formula, symmetry, functional, result
Ti₂TaVN₆, "R3, rhombohedral", r2SCAN, density 6.48 g cm⁻³; E_hull (compound itself excluded from the hull) 224 meV atom⁻¹; atomization energy per atom 6.26 eV per atom
Fe6GaGe, P4/mmm, r2SCAN, density 8.16 g cm⁻³; E_hull (compound itself excluded from the hull) 42 meV atom⁻¹; atomization energy per atom 4.40 eV per atom; density of states at the Fermi energy 0.51 per eV per atom
KCu2Cl4F, P-1, r2SCAN, density 3.02 g cm⁻³; E_hull (compound itself excluded from the hull) 25 meV atom⁻¹; atomization energy per atom 3.16 eV per atom; density of states at the Fermi energy 0.21 per eV per atom
Sr₂ZrSe₄, "Pbcn, orthorhombic", r2SCAN, density 4.86 g cm⁻³; E_hull (compound itself excluded from the hull) 54 meV atom⁻¹; atomization energy per atom 4.75 eV per atom